HfTiV<sub>2</sub>O<sub>8</sub> in C222 (-1.5% biaxial strain in the (010) plane) was studied in rSCAN, where its mean atomic volume equals 11.6 Å³ per atom.